First-principles data

bond-breaking step Ru(CH2CHCHCH2)(CO)3* → Ru(CH2CHCHCH)(CO)3* + hydrogen adatom on ruthenium (0001) with a preadsorbed CO density of 7.5 nm⁻², in-plane cell area 1.59 nm² / rev-vdW-DF2 (remark: this method missed its lab check on clean surfaces' barriers; it binds differently on the clean surface) / ETS(covered) − ETS(clean), both relative to the gas phase: 1.66 eV
reaction Zn(C2H5)2* → Zn(C2H5)* + C2H5* on Ir(111) precovered with 2.5 Me-amd per nm², 1.61 nm² cell, Me-amd: N,N'-dimethylacetamidinate / r²SCAN+rVV10//rev-vdW-DF2 (remark: the same calculation in rev-vdW-DF2 missed its lab check on clean surfaces' barriers; the saddle is mainly another motion than the bond's breaking; the clean surface's cell may differ in width) / ETS(covered) − ETS(clean), both relative to the gas phase: 0.91 eV
the reaction RhH(CO)4* → Rh(CO)4* + H* on Rh(111) precovered with 9.9 H per nm², 1.01 nm² cell / rev-vdW-DF2 (remark: this method missed its lab check on clean surfaces' barriers; the clean surface's value is doubtful) / ETS(covered) − ETS(clean), both relative to the gas phase: 0.30 eV
the reaction Mo(PF3)6* → Mo(PF3)5* + PF3* on Mo(110) precovered with 1.7 PF3 per nm², 1.75 nm² cell / RPBE//rev-vdW-DF2 (remark: a lower path, on which other bonds change too, may exist; only an estimate, as no saddle converged; the clean surface's value is doubtful) / ETS(covered) − ETS(clean), both relative to the gas phase: 0.24 eV